DFT results

reaction Ru(dmbd)* → Ru* + dmbd* on Al/Ru-terminated RuAl(110), dmbd: 2,3-dimethylbutadiene by harmonic transition-state theory on RPBE//rev-vdW-DF2 (remark: a much lower path may exist; DFT didn't follow the whole path) -> log10(k_f/s⁻¹) at 200 °C -6.0, log10(k_f/s⁻¹) at 300 °C -3.1, log10(k_f/s⁻¹) at 400 °C -1.0, common logarithm of the rate constant of the back reaction in s⁻¹ per site, at 300 °C and unit coverages 3.2
(CH3)2NNH2* → N(CH3)2* + NH2* on CH2CHCH2-precovered Rh(111) (3.0 CH2CHCH2/nm²), 1.01 nm² cell by harmonic transition-state theory on r2SCAN+rVV10//rev-vdW-DF2 (remark: the same calculation in rev-vdW-DF2 missed its lab check on clean surfaces' barriers; the slab's lower magnetic state isn't used; may be too fast, as any rise to the separated fragments isn't counted) -> log10(k_f/s⁻¹) at 200 °C 9.1, log10(k_f/s⁻¹) at 300 °C 9.9, log10(k_f/s⁻¹) at 400 °C 10.5